DFT results

Q: What does HSE06 give for the (10-10) surface plane of Ni2SiZr (space group #194) (10.2 Å film)?
A: The work function φ is 3.51 eV.

Q: What does PBEsol give for a thin film exposing the (100) face of BaMnN3 (about 8 Å thick (on the ordered crystal's own axes))?
A: The work function φ is 3.76 eV.

Task: estimate the HSE06 result for the (110) surface plane of AlCoRh2 (space group #225) (6.3 Å film) (remark: doubtful).
Answer: work function φ 4.61 eV

Task: estimate the r2SCAN result for the (010) surface plane of CoRu2Sc3 (space group #65) (19.9 Å film).
Answer: work function φ 4.18 eV